Calculated properties

1. silicon-rich a-SiN:H ([H] = 13 at.%, cell composition Si52N56H16), reaction Si-H + NH3 → Si-NH2 + H2 of one molecule with one Si-H bond, at one 1.48 Å bond picked as typical, with the attacked Si bonded to H at 1.48, N at 1.75, N at 1.77 and Si at 2.41 Å, and the leaving H to 1 Si, with the molecule beside it, before it reacts: r2SCAN+rVV10 (remark: the glass is a bond-switching model; other bonds change too) Si(attacked)–H(leaving) distance 1.49 Å, Si–N distance (attacked atom to the molecule's N) 3.76 Å, r(N_mol···H_transferred) 1.02 Å, leaving-H to transferred-H distance 3.71 Å